Task: estimate the HSE06 with spin-orbit coupling where it matters, at 300 K result for WAs₂Te₂ (P3m1, no. 156).
Answer: HSE06 density-of-states hole mass mdh 0.73 m_0